crystal	space group	system	functional	remark	result
SrPtAs	P63/mmc	r2SCAN structure	DFT-PBEsol	-	specific Sharvin conductance, (0001) plane 0.177 ×10¹⁵ S/m²; specific Sharvin conductance, (101̄0) plane 0.603 ×10¹⁵ S/m²; specific Sharvin conductance, (112̄0) plane 0.627 ×10¹⁵ S/m²; specific Sharvin conductance, (101̄1) plane 0.566 ×10¹⁵ S/m²
dissociation step SiI₂N(CH₃)₂(a) → N(CH₃)₂(a) + SiI₂(a) on the Si-terminated C49-TiSi₂(021) slab (bulk cell with a < c < b)	-	-	RPBE//rev-vdW-DF2	the saddle has no imaginary mode on a rigid slab; further bonds break past the saddle	activation barrier relative to the adsorbed reactant 0.32 eV